Simulation summary

Task: estimate the LAK result for GeO₃Zr (space group P4mm, #99).
Answer: optical absorption threshold at 10 per micron 3.872 eV, reflectance (589 nm) 17.09 %, 589 nm refractive index 2.410, extinction coefficient at 589 nm 0.000, 193 nm refractive index 2.534 and extinction coefficient at 193 nm 1.695

Task: estimate the r²SCAN result for Zn6STe5 (space group P3m1).
Answer: optical absorption threshold at 10 per micron 3.084 eV, reflectance (589 nm) 25.23 %, 589 nm refractive index 3.017, extinction coefficient at 589 nm 0.072, 193 nm refractive index 1.694 and extinction coefficient at 193 nm 2.502

Task: estimate the GGA-PBEsol result for Ag2CuPS4 (space group I-42m).
Answer: optical absorption threshold at 10 per micron 1.635 eV, reflectance (589 nm) 32.82 %, 589 nm refractive index 3.314, extinction coefficient at 589 nm 1.059, 193 nm refractive index 2.148 and extinction coefficient at 193 nm 1.605

Task: estimate the DD-RSH-CAM result for Bi₂HfO₆Sr (space group R3, #146).
Answer: optical absorption threshold at 10 per micron 5.101 eV, reflectance (589 nm) 13.58 %, 589 nm refractive index 2.167, extinction coefficient at 589 nm 0.000, 193 nm refractive index 2.718 and extinction coefficient at 193 nm 0.781